Simulation summary

## CdFe<sub>2</sub>Te<sub>4</sub> (space group Pc, no. 7)
HSE06 results
theoretical electronic band gap: 1.03 eV

## SiTeS4 (space group P21/c)
r²SCAN+rVV10 results
theoretical electronic band gap: 2.18 eV

## In<sub>5</sub>C<sub>3</sub> (space group P2, no. 3)
r2SCAN results
theoretical electronic band gap: 0.00 eV

## Rb3Al2(NO2)F10 (space group Pmm2)
GW (G0W0@r²SCAN) results
theoretical electronic band gap: 7.53 eV

## Rh<sub>2</sub>As (space group Fm-3m, no. 225)
r2SCAN results
theoretical electronic band gap: 0.00 eV

## Cu<sub>6</sub>Sn (space group C2/m, no. 12)
r2SCAN results
theoretical electronic band gap: 0.00 eV

## AlZrF<sub>7</sub> (space group C2/m, no. 12), NM calculation
r²SCAN+U+rVV10 results
theoretical electronic band gap: 6.26 eV

## CuFe<sub>2</sub>GeC<sub>2</sub>O<sub>4</sub>F<sub>12</sub> (space group C2/c, no. 15)
r²SCAN+U+rVV10 results
theoretical electronic band gap: 2.15 eV